Formula; Symmetry; System; Method; Remark; Result; measured
anti-CdCl2-type dicesium oxide(112̄0); -; 14.4 Å film; SevenNet-0+D3(BJ) (machine-learned potential); -; specific surface energy 0.31 J/m²; -
ordered Ge₀.₅Si₀.₅O₂; Cmmm; neutral O vacancy (V_O) (next to 2 Ge and 1 Si), 48-atom cell; DFT-PBE; -; "computed maximum gap around the Fermi energy 2.745 eV; computed occupied-unoccupied gap 2.745 eV"; -
layered LiCoO2; R-3m; neutral Li vacancy, 28-atom cell, from the pure elements; vdW-DF-C09; doubtful: it includes the strain energy of another functional's geometry; formation energy E_f 3.03 eV; -
Sn₃CGe₂; P3m1; neutral Ge vacancy (V_Ge) (site 2 of 2), 24-atom cell; SCAN; -; DOS near E_F (about ±0.4 eV) 0.296 states/eV per atom; -
Ga₃PAsSb; Imm2; neutral antisite P on the Sb sublattice (P_Sb), 30-atom cell; PBE0@PBE; -; "computed maximum gap around the Fermi energy 1.716 eV; computed occupied-unoccupied gap 1.716 eV"; -
ordered ZnS₀.₇₅Se₀.₂₅; P3m1; neutral Zn vacancy (V_Zn) (site 4 of 4), 32-atom cell, from the pure elements; DFT (LDA); -; formation energy E_f 3.88 eV; -
HfSn₂S₅Se; Cm; 2D sheet, 2 layers; PBE+D3(BJ); -; "mean distance to the closest neighbouring atom 2.569 angstrom; thickness d from the bottommost to the topmost atom 9.070 angstrom; average interlayer spacing 5.916 angstrom"; -
Li₂TaSbN₄(010); C2/m; 7.7 Å film; DFT (LDA); -; computed band-gap energy 0.00 eV; -
GeBi₃SbSe₇; P3m1; neutral antisite Ge on the Se sublattice (Ge_Se) (site 7 of 7), 36-atom cell, from the pure elements; revTPSS; doubtful: it includes the strain energy of another functional's geometry; formation energy E_f 2.18 eV; -
ordered Hf₀.₅Zr₀.₅O₂(010); Pc; 15.1 Å film; SCAN; -; computed band-gap energy 3.93 eV; -
wurtzite magnesium monoxide; P6₃mc; -; DFT-HSE06; -; "computed maximum gap around the Fermi energy 5.007 eV; computed occupied-unoccupied gap 5.007 eV"; MgO (Fm-3m): band gap = 8.0 eV (probably optical gap)
sodium hexafluorophosphate (NaPF₆); R3̄; neutral Na vacancy (V_Na), 32-atom cell; DFT (LDA); -; "total spin moment per cell 1 Bohr magnetons; maximum local spin moment 0.090 Bohr magnetons"; -